Q: What does RPBE//rev-vdW-DF2 give for the dissociation of adsorbed (CH₃)₃CNH₂ into adsorbed (CH₃)₃CNH and H on N(CH₃)₂-precovered Mo(110) (3.6 N(CH₃)₂ per nm²) (in-plane cell area 1.12 nm²) (remark: the layer rearranges into a higher form than its reference, and a lower one may exist; the reactant is unbound in this method, so this means little)?
A: The activation barrier from the adsorbed reactant is 1.13 eV.